Simulation summary

formula  case  functional  remark  lower bound on the orders of magnitude by which uptake is faster on Ru(0001) than on Al<sub>2</sub>O<sub>3</sub> at 150 °C  upper limit of the common logarithm of the uptake rate on Ru(0001) divided by that on Al<sub>2</sub>O<sub>3</sub>, 150 °C
bare Ru(0001) versus amorphous Al2O3 with 7.2 OH per nm²  initial uptake of tricarbonyl(trimethylenemethane)ruthenium after the inhibitor bis(dimethylamino)dimethylsilane (100 Pa; a layer with a one-molecule gap in each cell wherever it stays), precursor at 10 Pa  transition-state theory on optB88-vdW//r2SCAN+rVV10 (no better than guessing on published processes)  r2SCAN+rVV10 missed its lab check on sticking probabilities; first steps on ideal surfaces, not a film's selectivity; one patch of a glass that a learned potential made; the limits are for a further step that takes 1 s or no time; the slab has a lower form; this approach missed its lab check on selectivity; uptake on Ru(0001) may be too high  3.3  11.9